Compound & System & Functional & Mean length of the Ga atom's bonds to the host (in the top atomic layer) [Å] & Mean length of the Ga atom's bonds to the host (in the second atomic layer) [Å] & Mean length of the Ga atom's bonds to the host (in the third atomic layer (between the dimer rows)) [Å] & Mean length of the Ga atom's bonds to the host (in the third atomic layer (under a dimer row)) [Å] & Mean length of the Ga atom's bonds to the host (in the fourth atomic layer (between the dimer rows)) [Å] & Mean length of the Ga atom's bonds to the host (in the fourth atomic layer (under a dimer row)) [Å] \\
\hline
2×1-reconstructed, hydrogen-passivated silicon (001) surface under −3.0% epitaxial strain & neutral Ga atom on Si's site, slab area 2.22 nm² per cell & r2SCAN+rVV10 & 2.45 & 2.39 & 2.38 & 2.37 & 2.38 & 2.34 \\